Compound; Symmetry; Method; Lattice constant a [Å]; c-axis lattice parameter [Å]
Tb₃Ni₂Bi₂Sb; P6₃/mmc, no. 194; PBE; 4.431; 22.98